{"compound": "InAgSTe(11-20) surface", "space_group": "R3m", "system": "5.9 Å thick layer", "method": "PBE+D3(BJ)", "remark": "doubtful: it includes the strain energy of another functional's geometry", "surface energy [J/m2]": 0.73}
{"compound": "hexagonal ZnTe(11-20) surface", "space_group": "P63mc", "system": "12.8 Å thick layer", "method": "AM05", "surface energy [J/m2]": 0.27, "experimental value": "ZnTe (F-43m): surface energy = 0.56 J/m² ((110) face, fracture energy, fracture experiments)"}
{"compound": "Ga4AlAs5", "space_group": "I-4", "system": "(100) surface, 9.1 Å film", "method": "PBE", "surface energy [J/m2]": 0.86}
{"compound": "chalcopyrite AgGaS2", "space_group": "I-42d", "system": "(110) surface, 8.2 Å film", "method": "PBE", "surface energy [J/m2]": 0.33}